zinc-blende CdTe (F-43m), +3.6% uniaxial strain along [001], other dimensions held / DFT-PBEsol / strain energy E_s: 6.719 meV per atom / uniaxial stress (+ tensile, − compressive): 1.859 GPa
ordered Al0.25In0.75P (P-43m) / DFT-PBE / lattice parameter along the a axis: 5.839 angstrom / calculated density: 4.131 g/cm3 / average nearest-neighbor distance: 2.470 angstrom
Li2HfMoO6 (lithium hafnium molybdenum oxide) (R3), -1.5% [0001] uniaxial strain / DFT-PBEsol / lattice parameter along the a axis: 5.171 angstrom / lattice parameter c: 13.56 angstrom / calculated density: 6.099 g/cm3 / average nearest-neighbor distance: 1.940 angstrom / shortest center-to-vertex distance in the O coordination polyhedron: 1.843 angstrom / largest O–ligand distance in the first coordination shell: 2.171 angstrom
CaMg2Mn2O7 (Cmc21) / PBE+U / net magnetization: 0.50 μB per atom
Ta4WTiC6 (tantalum tungsten titanium carbide) (C2/m) / revTPSS / density of states within about 0.4 eV of the Fermi energy: 0.326 states/eV per atom
HfNb2TaC4 (hafnium niobium tantalum carbide) (R3m) / DFT-PBEsol / theoretical E_gap: 0.00 eV
Pb2GaNbO6 (lead gallium niobium oxide) (P4/mmm), biaxial ε_∥ = +1%, (100) plane / HSE06@PBE / theoretical minimum direct energy gap: 2.812 eV
InGaS2 (P63mc) / PBE+D3(BJ) / effective mass of electrons: 0.17 mₑ
SnGe2Si2 (R3m), -3.6% biaxial strain in the (0001) plane / GFN1-xTB (tight binding) / volume per atom: 23.7 Å³/atom
Ac2ZnGe (actinium zinc germanide) (Fm-3m) / DFT-PBEsol / lowest zone-centre optic mode frequency (negative when imaginary): 93.52 cm^-1
α-quartz BeF2 (P3_121) / GW (G0W0@PBEsol) / theoretical minimum direct energy gap: 13.02 eV
ordered CuS0.5Se0.5 (P3m1), P = 5 GPa / DFT-PBE / theoretical E_gap: 0.00 eV
HfZr2MoO8 (hafnium zirconium molybdenum oxide) (Pmm2) / DFT-PBE / harmonic mean of the directional hole effective masses: 2.019 mₑ / largest on-site spin moment: 1.716 μ_B
YScAlN3 (yttrium scandium aluminum nitride) (Imm2) / DFT-PBEsol / lattice parameter along the a axis: 3.142 angstrom / b lattice parameter: 4.630 angstrom / lattice parameter c: 9.442 angstrom / calculated density: 4.905 g/cm3 / average nearest-neighbor distance: 2.153 angstrom / shortest center-to-vertex distance in the Y coordination polyhedron: 2.297 angstrom
Ca2RuNbO6 (I4/m), on the lattice of Sr2RuNbO6 / DFT-r2SCAN / net magnetization: 0.10 μB per atom
cubic CsGeCl3 (Pm-3m) / AM05 / volume per atom: 29.5 Å³/atom